Simulation summary

Q: What does HSE03 give for ZrHfPb$_2$S$_6$ (space group Pmc2$_1$) (remark: doubtful: it includes the strain energy of another functional's geometry)?
A: The ΔE$_{mix}$ vs. Pnma PbZrS$_3$ and Pnma PbHfS$_3$ is 0.377 meV atom⁻¹.